Compound & Space group & Functional & Result \\
\hline
triclinic Zn3NaBO5 & No. 1 & r2SCAN & net magnetic moment μ 0.00 μ_B/atom \\
Ca2Pt2Si & Fdd2 & r2SCAN & net magnetic moment μ 0.00 μ_B/atom \\
Tl2PdSe2 & Immm & r2SCAN+rVV10 & enthalpy of formation -0.42 eV atom⁻¹ \\
rhombohedral RhReLi4Si2 & No. 160 & r2SCAN & enthalpy of formation -0.37 eV atom⁻¹ \\
olivine-type Ca2SiSe4 & - & r2SCAN+rVV10 & crystallographic density Dx 3.61 g cm⁻³; decomposition energy (negative if stable) 8 meV per atom; cohesive energy 4.41 eV atom⁻¹ \\
orthorhombic InPbBr3 & No. 63 & r2SCAN & net magnetic moment μ 0.00 μ_B/atom \\
tetragonal InNa7S3 & No. 139 & r2SCAN & net magnetic moment μ 0.00 μ_B/atom \\
SnGeP4 & Pnma & r2SCANh & enthalpy of formation 0.04 eV atom⁻¹ \\
cubic La4As3 & No. 220 & r2SCAN & enthalpy of formation -1.53 eV atom⁻¹ \\
Zr2Se3 & R-3m & r2SCAN+D4, for the best-conducting or the mean polarisation & lowest plasmon energy for the most conductive or the average polarisation 19.04 eV \\
rhombohedral Ga2CaN2 & No. 166 & a calculation of effective masses (r2SCAN on HSE06's structure, without spin-orbit coupling) & r²SCAN mean hole effective mass mh* 0.39 m_0; m*_DOS,e 0.21 m_0; minimum directional electron effective mass 0.16 m_0; effective electron mass mn* in the direction of largest mass 0.25 m_0; splitting between the lowest and next conduction bands at the conduction band minimum 2.12 eV; valence-band DOS effective mass 0.72 m_0 \\
monoclinic AgSb2Se3Cl & No. 12 & r2SCAN+rVV10 & atomic volume 26.6 Å^3/atom \\